Simulation summary

Pd5AgAl6 (space group P2/m); r2SCAN; ε″ (interband, 3 eV): 11; ε″ (interband, 5 eV): 5.5
Ta₂Co₃P (space group P6₃/mmc); r2SCAN; magnitude of e²qQ/h at the Co site: 11.4 MHz; position of the highest-frequency peak in the cobalt NQR spectrum: 2.37 MHz; EFG Vzz (P): -2.36 ×10²¹ V/m²; η of the EFG at P: 0.00
BaRuZn2Ge (space group P4/mmm); r2SCAN; stiffness matrix element C11: 187 GPa; stiffness matrix element C12: 13.3 GPa; stiffness matrix element C13: 14.9 GPa; stiffness matrix element C33: 255 GPa; stiffness matrix element C44: 16.5 GPa; stiffness matrix element C66: 19.1 GPa
NbBr₂Cl₂ (space group Immm); r2SCAN; r2SCAN Eg w/o SOC: 1.26 eV
PdRh3Te6 (space group R3); r2SCAN; G-modulus: 29.7 GPa; modulus of elasticity in tension: 80.8 GPa; Poisson coefficient: 0.36; density ρ: 8.28 g/cc; modulus of hydrostatic compression: 95.2 GPa; universal anisotropy: 0.50
K₂LaPuO₄ (space group P2/m); r2SCAN+U; Pu spin moment magnitude (with SOC): 4.27 μB
SrCaZnSbAs (space group Cmc2₁); r2SCAN+rVV10; formation energy from the elements: -1.08 eV atom⁻¹
VNiGa (space group P6̄2m); r2SCAN; Ga 4p PDOS per atom integrated over occupied states: 2.6; mean energy of the filled gallium 4p states measured from the Fermi level: -3.82 eV
Ir₅Ga₆ (space group Immm); r2SCAN; Ir 5d PDOS per atom integrated over occupied states: 8.1; mean energy of the filled iridium 5d states measured from the Fermi level: -3.36 eV; Ga 4s PDOS per atom integrated over occupied states: 1.0; mean energy of the filled gallium 4s states measured from the Fermi level: -8.22 eV; Ga 4p PDOS per atom integrated over occupied states: 2.1; mean energy of the filled gallium 4p states measured from the Fermi level: -5.03 eV
IrCuZn₂ (space group Pmmn); r2SCAN; unscreened plasma frequency: 5.53 eV; vF,rms: 7.75 ×10⁵ m/s; ρ0λ product: 13.0 ×10⁻¹⁶ Ω m²; lowest plasma frequency ωp: 4.91 eV; maximum plasma energy ħω_p: 5.86 eV; ρλ product along the best axis: 11.4 ×10⁻¹⁶ Ω m²
Ba₄N₂ClF (space group R3̄m); HSE06; computed min. direct gap: 1.87 eV; computed Eg (with SOC): 1.86 eV
Cs2NaAlBr6 (space group P-3m1); r2SCAN+rVV10; hole effective mass in the ab plane: 1.5 mₑ; hole eff. mass (c direction): 4.5 mₑ
Y₅NiBi₂ (space group Pnma); r2SCAN+rVV10; formation energy from the elements: -0.71 eV atom⁻¹
VWAsP (space group Pmn2₁); r2SCAN; minimum W–P interatomic distance: 2.37 angstrom; minimum V–P interatomic distance: 2.44 angstrom; minimum V–As interatomic distance: 2.49 angstrom
Sr2SI2 (space group R-3m); HSE06; computed energy gap: 3.90 eV
Sr₂LaCoMnO₇ (space group Cm); r2SCAN+U; d ln μ/d ln V of the magnetic moment μ: 0.90; modulus of hydrostatic compression: 150 GPa
Ca₈AgSn₂ (space group C2/m); r2SCAN; Ag 4d PDOS per atom integrated over occupied states: 9.9; mean energy of the filled silver 4d states measured from the Fermi level: -4.96 eV; Sn 5s PDOS per atom integrated over occupied states: 1.7; mean energy of the filled tin 5s states measured from the Fermi level: -7.48 eV; Sn 5p PDOS per atom integrated over occupied states: 4.5; mean energy of the filled tin 5p states measured from the Fermi level: -2.03 eV
CsCrMoF₆ (space group C2/c); HSE06; computed min. direct gap: 3.92 eV
AuSbO₄ (space group C2/c); r2SCAN; stiffness matrix element C44: 26.4 GPa; stiffness matrix element C55: 17.7 GPa; stiffness matrix element C66: 51.2 GPa; stiffness matrix element C15: 2.7 GPa; stiffness matrix element C25: 5.8 GPa; stiffness matrix element C35: -10.9 GPa
TaCoSi (space group P2₁/m); r2SCAN; mean imaginary part of the interband dielectric function from 800 to 2500 nm: 31
Ba₅Nb₂O₁₀ (space group Cmc2₁); r2SCAN; electron effective mass: 1.20 mₑ
Tl2BaCr2O8 (space group R-3m); r2SCAN; mean Bader atomic volume of thallium: 25.2 Å3; mean Bader atomic volume of barium: 24.0 Å3; mean Bader atomic volume of chromium: 7.1 Å3; mean Bader atomic volume of oxygen: 15.5 Å3
Au₃TaSe₄ (space group P4̄3m); r2SCAN+SOC; electronic band gap at the r2SCAN+SOC level: 0.67 eV
HfGa₃Al₂ (space group Cmmm); r2SCAN; g(EF): 0.40 per eV per atom